DFT results

LuBi2O4I (P4/mmm), electrons by HSE06 + SOC => S (300 K, doping 1e+18 cm⁻³) -329 μV/K, S (300 K, doping 1e+19 cm⁻³) -148 μV/K, S (300 K, doping 1e+20 cm⁻³) -41 μV/K
Ni4Sb4Ti3 (I-42m), holes by HSE06 + SOC => S (300 K, doping 1e+18 cm⁻³) 576 μV/K, S (300 K, doping 1e+19 cm⁻³) 378 μV/K, S (300 K, doping 1e+20 cm⁻³) 189 μV/K, S (300 K, doping 1e+21 cm⁻³) 86 μV/K
InAlTeO6 (P-31c), holes by r²SCAN + SOC (remark: The holes are so heavy that they may hop rather than move in bands, which the calculation assumes) => S (300 K, doping 1e+18 cm⁻³) 845 μV/K, S (300 K, doping 1e+19 cm⁻³) 646 μV/K, S (300 K, doping 1e+20 cm⁻³) 448 μV/K, S (300 K, doping 1e+21 cm⁻³) 252 μV/K
Ca4BiSbS (I4mm), holes by HSE06 + SOC => S (300 K, doping 1e+18 cm⁻³) 350 μV/K, S (300 K, doping 1e+19 cm⁻³) 174 μV/K, S (300 K, doping 1e+20 cm⁻³) 70 μV/K
dicesium disulfide (Cs2S2) (Immm), electron transport by HSE06 + SOC => S (300 K, doping 1e+18 cm⁻³) -495 μV/K, S (300 K, doping 1e+19 cm⁻³) -299 μV/K, S (300 K, doping 1e+20 cm⁻³) -125 μV/K, S (300 K, doping 1e+21 cm⁻³) -32 μV/K
AgInTeS (Cc), electrons by HSE06 + SOC => S (300 K, doping 1e+18 cm⁻³) -232 μV/K, S (300 K, doping 1e+19 cm⁻³) -82 μV/K, S (300 K, doping 1e+20 cm⁻³) -23 μV/K
HfMg2N4Zr (P2/m), holes by r²SCAN + SOC => S (300 K, doping 1e+18 cm⁻³) 587 μV/K, S (300 K, doping 1e+19 cm⁻³) 394 μV/K, S (300 K, doping 1e+20 cm⁻³) 225 μV/K, S (300 K, doping 1e+21 cm⁻³) 81 μV/K
niobyl phosphate (NbO(PO4)) (Pna21), electron transport by r²SCAN + SOC => S (300 K, doping 1e+18 cm⁻³) -678 μV/K, S (300 K, doping 1e+19 cm⁻³) -480 μV/K, S (300 K, doping 1e+20 cm⁻³) -283 μV/K, S (300 K, doping 1e+21 cm⁻³) -81 μV/K
O8Se2VY (Aem2), electron transport by r²SCAN + SOC => S (300 K, doping 1e+18 cm⁻³) -724 μV/K, S (300 K, doping 1e+19 cm⁻³) -526 μV/K, S (300 K, doping 1e+20 cm⁻³) -326 μV/K, S (300 K, doping 1e+21 cm⁻³) -118 μV/K
In4Sn3O12 (P1), electrons by r²SCAN + SOC => S (300 K, doping 1e+18 cm⁻³) -287 μV/K, S (300 K, doping 1e+19 cm⁻³) -116 μV/K, S (300 K, doping 1e+20 cm⁻³) -30 μV/K
Ag2HgS4Si (I-42m), electron transport by HSE06 + SOC => S (300 K, doping 1e+18 cm⁻³) -298 μV/K, S (300 K, doping 1e+19 cm⁻³) -125 μV/K, S (300 K, doping 1e+20 cm⁻³) -34 μV/K
AlAsO4 (P3121), electrons by r²SCAN + SOC => S (300 K, doping 1e+18 cm⁻³) -404 μV/K, S (300 K, doping 1e+19 cm⁻³) -213 μV/K, S (300 K, doping 1e+20 cm⁻³) -69 μV/K